PbCo2F6 (P-31m, No. 162) / GGA-PBEsol / net spin moment 0.7 μB/atom
Mn3IrN (Pm-3m) / r²SCAN (remark: not the ground state; doubtful) / ΔHf 0.1 eV atom⁻¹
AgH2OCl (Pmma) / PET-MAD-S 1.6 (machine-learned potential) / average volume per atom 14 A^3/atom
Co4RhNiAl6 (Imm2, No. 44), +1% strain applied along the [001] axis / r²SCAN (remark: doubtful) / average volume per atom 12 A^3/atom
ZrGeO4 (P4/nbm, No. 125), +2% (001) biaxial strain, out-of-plane dimension fixed / HSE (remark: doubtful) / electron effective mass m* 1.26 m₀
CuCN (P6mm), +2.4% biaxial strain in the (11-20) plane / SCAN+rVV10 / electron effective mass m* 0.33 m₀
TlYbF3 (Pm-3m, No. 221) / DD-PBE0 / absorption edge at α = 10 μm⁻¹ 7.138 eV / R at 589 nm 5.924 % / real part of the complex refractive index at 589 nm 1.643 / extinction coefficient at 589 nm 0.000 / real part of the complex refractive index at 193 nm 1.926 / extinction coefficient at 193 nm 0.000
NiCoGe (I4mm, No. 107) / LDA / ΔHf -0.1 eV atom⁻¹
CCl4 (Fdd2) / HSE06+D3 / electron effective mass m* 2.10 m₀
C3H6N8O (P2_1/c, No. 14), P = 1 GPa / rVV10 (remark: without LO-TO splitting) / highest optical phonon frequency at Γ 3293 1/cm
MgAlNO (Pmc2_1, No. 26) / MACE-MPA-0 (machine-learned potential) / average volume per atom 11 A^3/atom
monoclinic benzene (C6H6) (P2_1/c, No. 14), +1.5% (001) biaxial strain / mTASK (remark: doubtful) / direction-averaged hole mass mh (harmonic mean) 3.546 m₀
C20H14MnS10 (P-1, No. 2) / LDA+U / net spin moment 0.1 μB/atom
La4Pd3Rh (Cm, No. 8), Cm configuration / mBEEF / electronic DOS in a window of about ±0.4 eV centered on the Fermi energy 0.664 states/eV per atom
TiAu2Zn (P4/mmm, No. 123), in the unit cell of TiAu2Al / r²SCAN-L / electronic DOS in a window of about ±0.2 eV centered on the Fermi energy 0.544 states/eV per atom / mean Fermi velocity ⟨vF⟩ 5.507 10⁵ m/s / spin polarisation in the vicinity of the Fermi level 33.02 % / largest local spin magnetic moment μ_spin 0.787 μB
RuGe3O8 (Immm), on the lattice of RuIr3O8 / MS2 / largest local spin magnetic moment μ_spin 1.453 μB